Simulation summary

* S at the asymmetric 52.2° grain boundary (3 -4 0)/(2 -11 10) (Σ75) in fcc Cu, lowest arrangement found, 2.09 solute atoms per nm²: r2SCAN (remark: the solute changed the boundary's structure) minimum S–Cu separation 2.25 angstrom, average Bader charge of the S solute atoms -0.79 e, average volume of Voronoi cells centered on S solute atoms 12.4 Å3
* β-Si<sub>3</sub>N<sub>4</sub>(0001) surface with 6.0 NH<sub>2</sub>/nm² and 6.0 NH/nm², reaction N-H* + SiH2Cl2 → N-SiH2Cl* + HCl (first ligand exchange), 1.50 nm² cell: rev-vdW-DF2//r²SCAN+rVV10 (remark: not checked against measurements) reactant adsorption energy (negative if bound) -0.46 eV, reaction energy ΔE, separated reactants → separated products 0.07 eV, reaction energy at the most stable site found, from separated reactants to separated products -0.04 eV, product-complex energy relative to the separated reactants (products adsorbed, not yet desorbed) -0.53 eV, desorption energy of the volatile product 0.59 eV
* gas-phase dissociation TMDSO → (CH3)2SiHOSi(CH3)2 + H, parent molecule: 1,1,3,3-tetramethyldisiloxane: CCSD(T)//ωB97X-D3(BJ) (remark: not checked against measurements) BDE at 0 K 4.03 eV
* cleavage of the B–O bond in the borosilicate glass model cluster BF<sub>2</sub>-OSi(OH)<sub>3</sub> by aqueous HF, 3 further explicit waters, etchant at 1 mol/L, associative path: ωB97M-V/SMD//B3LYP-D4 (remark: this method missed its lab check; rough, as its top isn't a saddle) activation free energy at 25 °C (largest rise from the reactants or any earlier minimum) 83.4 kJ mol⁻¹, log10 of the pseudo-first-order Eyring rate constant per bond in s⁻¹ at 25 °C and 1 mol/L etchant -1.8, log_10 of the per-bond second-order Eyring rate constant (M⁻¹ s⁻¹) at 25 °C in the dilute limit 6.2
* amorphous InGaZnO<sub>4</sub>, O atom (bonded to 1 In, 1 Ga and 2 Zn; 3.28 Å from the defect) at an O vacancy holding two H (charge +2; as one H on metal and a hydroxyl; the missing O was bonded to 2 In and 1 Ga; nearest metals Ga at 1.8 Å, In at 2.1 Å, In at 3.0 Å, Ga at 3.7 Å and Ga at 3.7 Å): LAK on r²SCAN geometries (remark: such values missed their lab check; a learned potential made the glass) C_Q(¹⁷O) 3.42 MHz
* wurtzite aluminum nitride, magnesium incorporated on the aluminum sublattice (MgAl), charge -1, no free-carrier scattering, 1e20 defects/cm³: PBEsol (partly with r²SCAN force constants) + T-matrix and Boltzmann transport (remark: the same calculation in r2SCAN missed its lab check on dopants that give free carriers; the defect's scattering is probably a little low) mean phonon scattering rate at 2 THz due solely to defect-induced IFC changes 0.093 ns⁻¹, mean phonon scattering rate at 3 THz due solely to defect-induced IFC changes 0.51 ns⁻¹, mean phonon scattering rate at 4 THz due solely to defect-induced IFC changes 1.9 ns⁻¹, mean phonon scattering rate at 6 THz due solely to defect-induced IFC changes 32 ns⁻¹, mean phonon scattering rate at 8 THz due solely to defect-induced IFC changes 39 ns⁻¹, mean phonon scattering rate at 12 THz due solely to defect-induced IFC changes 30 ns⁻¹
* initially clean Si(100)-p(2×2) with buckled dimers after adsorption of 6.8 Br atoms per nm², removal of one surface atom as SiBr4(g), 1.18 nm² cell: rev-vdW-DF2//r²SCAN+rVV10 (remark: not checked against measurements; an upper bound) removal energy at the easiest site found, with any ligands taken from the surface 5.65 eV
* polar Pca2₁ phase of Hf<sub>0.5</sub>Zr<sub>0.5</sub>O<sub>2</sub> with 6.25 cat.% Ti, clamped to the polar phase's (111) plane at +3% biaxial strain, in its own lowest orientation, one quasi-random Hf15Zr15Ti2O64 cell: HSE06 on r²SCAN+rVV10 geometries (remark: not checked against measurements) energy of the highest filled state with respect to the polar Pca2_1 film's, with the anions as the alignment reference 0.00 eV, CBM relative to the polar Pca21 film's CBM, anion-aligned 0.00 eV
* amorphous Al2O3 with 7.2 OH per nm², reaction WF6 → WF5* + F*, 1.11 nm² cell: HSE06-D3(BJ)//r²SCAN+rVV10 (remark: r2SCAN+rVV10 missed its lab check on barriers; a higher saddle may lie on the way; includes a surface proton's move; one patch of a glass that a learned potential made; other bonds change too; the saddle may be that of another motion; the slab has a lower form) ΔE‡ (from the adsorbed state) 0.36 eV
* one Sn atom on free-standing monolayer 1H-MoS2 with a 21.8° tilt boundary of pentagons and heptagons, with Mo-Mo bonds: rev-vdW-DF2 on r²SCAN+rVV10 geometries (remark: the same calculation in r2SCAN+rVV10 missed its lab check) adsorption energy at the most stable site, relative to the isolated atom (positive = bound) 3.40 eV, transition-state energy relative to the isolated atom, for passage through the sheet -0.46 eV, ΔE<sub>min</sub> (ref. adatom on pristine sheet) -2.19 eV, transition-state energy for passing through the sheet, relative to an adatom on the pristine sheet 0.75 eV
* the aqueous cleavage of the Si-H bond of SiH(SiH3)2-H (a cluster model of silicon) by water (helped by H3PO4), 3 further explicit waters, etchant at 1 mol/L, direct path with no adduct: ωB97M-V/SMD//B3LYP-D4 (remark: this method missed its lab check) electronic energy of the reactant complex relative to the isolated reactants -24.6 kJ mol⁻¹, electronic energy of the transition state relative to the separated reactants (Si-O forms, Si-H breaks and 4 H transfers) 85.8 kJ/mol, electronic energy change from the isolated reactants to the product complex -43.2 kJ mol⁻¹
* reaction ZrCl* + H* → Zr* + HCl* on Si-terminated ZrSi2(021) (axes c < a < b): optB88-vdW//rev-vdW-DF2 (remark: this method puts whole depositions too far uphill) ΔE<sub>rxn</sub> (species adsorbed separately) 2.70 eV
* cubic zinc selenide in F-43m, substitutional Co solute on the Zn site at a coherent (111) twin boundary, a rotation twin, charge 0: r2SCAN net atomic charge of Co from Bader analysis, site nearest the fault plane 0.84 e, nearest-neighbor distance of Co on the site nearest the fault plane 2.422 angstrom, Bader charge on Co in the bulk-like region far from the fault 0.84 e, shortest bond length of Co in the bulk-like region away from the fault 2.421 angstrom, relaxation volume at a bulk-like site far from the fault plane -2.2 Å3
* amorphous SiO2 with 4.1 OH per nm², etch step (*O)2SiF2 + HCl(g) + H2O(g) → (*O)SiClF2 + *OH + H2O(g) (HCl breaking the Si-O back bond, with H2O as the proton's relay; once the site has reacted with 1 HF), at a site where one Si atom starts bonded to F at 1.57, F at 1.58, O at 1.59, O at 1.61 Å, 1.45 nm² cell: ωB97M-V//r²SCAN+rVV10 (remark: r2SCAN+rVV10 missed its lab check on barriers; one patch of a glass that a learned potential made; one site of one small amorphous model; the surface is metastable, as it has a lower form) ΔE‡ relative to the adsorbed state 0.90 eV, transition-state energy vs. reactants at infinite separation -0.13 eV, backward barrier from the adsorbed product state 0.34 eV, effective activation energy E<sub>a</sub>,eff (largest uphill climb from any state to a later one, desorption included) 1.05 eV
* Mn(CO)⁻ + CO channel of dissociative attachment to Mn(CO)<sub>2</sub> in the gas phase: CCSD(T)//ωB97X-D3(BJ) (remark: not checked against measurements; some of this molecule's thresholds have a large triples correction; spin-contaminated) thermochemical threshold E<sub>th</sub>(0 K) 0.06 eV
* bare Mo(110) surface, ordered monolayer of the alkyne C14H26 (R-C≡CH → RCC* + ½ H2, R = dodecyl), 4.09 molecules per nm², 2 per cell: BEEF-vdW on rev-vdW-DF2 geometries (remark: not checked against measurements) ΔE<sub>rxn</sub> per molecule (vs uncoated surface + gas, negative if favourable) -3.72 eV, WF of the uncoated surface 4.80 eV